With B3LYP-D4/C-PCM with 12 explicit outer waters, we obtain for a molecule of C3H7NO2 in an aqueous environment (singlet, protonated at amine N; ligand, in any protonation state: L-alaninate) a mean number of hydrogen bonds donated to the outer waters of 2.3 and a mean number of hydrogen bonds accepted from the outer waters of 4.7.
Calculations on C3H6NO2⁻ in aqueous solution (singlet; ligand, in any protonation state: β-alaninate) with B3LYP-D4/C-PCM with 12 explicit outer waters yield a mean number of hydrogen bonds donated to the outer waters of 0.0 and a mean number of hydrogen bonds accepted from the outer waters of 6.
Calculations on aqueous C4H5NO4²⁻ (singlet; ligand, in any protonation state: L-aspartate) with B3LYP-D4/C-PCM with 12 explicit outer waters yield a mean number of hydrogen bonds donated to the outer waters of 0.0 and a mean number of hydrogen bonds accepted from the outer waters of 9.7.
Calculations on aqueous C6H7N3O2²⁻ (singlet; ligand, in any protonation state: L-histidinate) with B3LYP-D4/C-PCM with 12 explicit outer waters yield a mean number of hydrogen bonds donated to the outer waters of 0.0 and a mean number of hydrogen bonds accepted from the outer waters of 9.3.
With B3LYP-D4/C-PCM with 12 explicit outer waters, we obtain for aqueous C3H8NO2⁺ (singlet, protonated at amine N and carboxyl O; ligand, in any protonation state: L-alaninate) a mean number of hydrogen bonds donated to the outer waters of 4 and a mean number of hydrogen bonds accepted from the outer waters of 2.